| formula | space group | system | functional | result | measured |
|---|---|---|---|---|---|
| Ba6SrCuSn8O24 | Pmm2 | - | r²SCANh | largest atomic moment 0.68 μB; magnetisation 0.00 T | - |
| KGeOsW5Te7 | No. 1 | - | a learned potential, on a structure that the potential relaxed and DFT didn't | volume by a learned potential, on a structure that it relaxed and DFT didn't 24.72 Å³ per atom; formation energy by a learned potential, on a structure that it relaxed and DFT didn't -0.065 eV per atom; energy above rivals by a learned potential, on a structure that it relaxed and DFT didn't 176 meV per atom | - |
| ordered Mg3Zn8In0.5Ga0.5Te12 | No. 1 | nonmagnetic calculation | HSEsol | energy of formation -0.6 eV per atom | - |
| lithium bismuth telluride Li6Bi7Te14 | No. 164 | - | r²SCAN+rVV10 | volume 30 Å³ per atom | - |
| graphite (carbon) | No. 194 | - | r²SCAN+D4 | density 2.27 g/cm³; energy above competing phases 0 meV/atom; states at Fermi level 0.00 per eV per atom | density = 3.51 g/cm³ (lonsdaleite (hexagonal diamond), calculated density) |
| copper titanium oxide Cu2Ti3O7 | No. 2 | - | HSE | computed band gap 2.4 eV | - |
| ZnCN2 | P4122 | - | r²SCAN | energy of formation -0.1 eV per atom | - |
| Na8Si7O18 | R-3m | - | r²SCAN | volume 11 Å³ per atom | - |
| ordered K0.5Na0.5P | No. 19 | - | r²SCAN | energy of formation -0.5 eV per atom | - |
| zinc indium titanium oxide ZnIn2TiO6 | No. 146 | - | r²SCAN | computed band gap 3.1 eV | - |
| barium rhenium fluoride BaReF6 | No. 166 | - | HSE | computed least direct gap 5.90 eV | - |
| barium tantalum fluoride BaTaF7 | No. 205 | - | r²SCAN+rVV10 | volume 13 Å³ per atom | - |